formula, space group, case, method, calculated bandgap energy [eV], measured
zinc blende CdTe, F-43m, +1% uniaxial strain parallel to [111], HSE06 hybrid DFT, 1.49, "unstrained CdTe (cubic, F-43m): band gap = 1.44 eV (direct)"
Sr3YAl8, P3m1, -, OFR2, 0.00, -
GaBiSO6, P312, -, HSE06 hybrid DFT, 3.74, -
Ti2ZrTaN4, Pmm2, -, DFT (PBEsol), 0.00, -